Calculated properties

rMS-RPBEl gives Ti₅Rh₄Co intermetallic in #123 (remark: doubtful) a max. atomic spin moment ms of 1.195 μB.
HSE06 gives Sr2V3O8 in C2/m a max. atomic spin moment ms of 1.018 μB.
HSE06+D3 gives beta-O (at 1.5 GPa) a max. atomic spin moment ms of 0.832 μB.
RS-DDH gives GdOH in R-3m (on the lattice of AcOH) a max. atomic spin moment ms of 6.854 μB.
LDA+U gives BaNiTe2O8 in R-3 (spins up-up-down) a max. atomic spin moment ms of 1.696 μB and a relative energy E_rel (ferromagnetic start = 0) of 0.508 meV per Ni atom.
HSE06 gives BaCrS₂ (barium chromium sulfide) in #129 a max. atomic spin moment ms of 3.551 μB.
r²SCAN predicts that Cs₂MgMnAg₂S₄ in #21 has a max. atomic spin moment ms of 4.319 μB and a 50th-percentile optical transition energy of 6.237 eV.
HSE06 gives BaAg2IrF8 in P2/m (+4.5% biaxial strain in the (100) plane, other dimensions held) a max. atomic spin moment ms of 0.807 μB.
LDA (VWN) predicts that RbCrSe₂ (rubidium chromium selenide) in #166 has a max. atomic spin moment ms of 2.889 μB.
HSE06 gives VMn₂GaO₆ (vanadium manganese gallium oxide) in #146 (+1.6% (0001) biaxial strain) a max. atomic spin moment ms of 4.270 μB.
HSE06 predicts that Gd2CN2O2 in P-3m1 (on the lattice of Ho2CN2O2) has a max. atomic spin moment ms of 6.837 μB.
HSE06 predicts that Sb₄MnSe₈ in #166 (+2.4% (0001) biaxial strain) (remark: doubtful: the run may have ended in a false, metastable or unconverged electronic or spin state) has a max. atomic spin moment ms of 4.329 μB.
GGA-PBEsol gives Sr2NiF6 in P-3m1 a max. atomic spin moment ms of 1.658 μB.
r2SCANh predicts that EuAgTeF in #129 has a max. atomic spin moment ms of 6.616 μB.
r²SCAN gives inverse spinel NiGa₂O₄ in #74 a max. atomic spin moment ms of 1.648 μB and a 50th-percentile optical transition energy of 9.685 eV.
HSE06+D3(BJ) gives NaCoCl₃ (sodium cobalt chloride) in #36 a max. atomic spin moment ms of 2.653 μB.
HSE06+D3(BJ) gives C₁₄H₁₆Cu₂N₈S₄ in #2 (at 1 GPa) a max. atomic spin moment ms of 0.592 μB.
GGA-PBEsol predicts that cubic PuAl₃ (+3% (001) biaxial strain) (remark: doubtful: the result may have an error that comes from the set-up or the analysis) has a max. atomic spin moment ms of 4.877 μB.
optPBE-vdW predicts that Au₇AgCoSn₃ intermetallic in #44 has a max. atomic spin moment ms of 1.248 μB.
GGA-PBEsol predicts that Mn3Co4Pt in P-4m2 (+3% shear strain between [100] and [001]) (remark: doubtful: a reported test of magnetic order or of stability may not show what is said of it) has a max. atomic spin moment ms of 2.833 μB.
GGA-PBEsol predicts that Rb₂ReCl₆ (rubidium rhenium chloride) in #225 has a max. atomic spin moment ms of 2.292 μB and a 50th-percentile optical transition energy of 8.188 eV.
r²SCAN predicts that K2FeF5 in P4/mmm has a max. atomic spin moment ms of 4.212 μB. In experiments on K2FeF5 (Pna21), the ordered moment is 3 μB (for Fe, extrapolated to 0 K).
HSEsol gives Hf₂VS₄Te₂ in #156 a max. atomic spin moment ms of 1.786 μB.
PBEsol+SOC gives Mn₄AgC₂As in #187 a max. atomic spin moment ms of 2.445 μB and a magnitude of the largest atomic orbital magnetic moment of 0.019 μB.